DFT results

Within r2SCAN with HSE06 band edges, Ge vacancy in Ca2Ge (Pnma) (remark: further charges may be stable) is found to have a transition level above valence band (+2/+1) of 0.35 eV, a transition level below conduction band (+2/+1) of 0.39 eV, a transition level above valence band (+1/0) of 0.58 eV and a transition level below conduction band (+1/0) of 0.16 eV. Within r2SCAN+U, triclinic CaNiP2O7 (001) (P-1) (terminated by 2 O over O) is found to have a moment within spheres of topmost atoms (Ni) of 1.72 μB.